Computed values

AlF5Mn in #71
functional: r2SCAN+SOC
magnetocrystalline anisotropy constant: 0.029 MJ/m³
MCA energy: 0.015 meV per magnetic atom

Ca2Ga4IrRh3 in #115
functional: DFT (r2SCAN)
electric field gradient V_zz at Ir: 26.0 ×10²¹ V/m²
asymmetry parameter of the electric field gradient at Ir: 0.00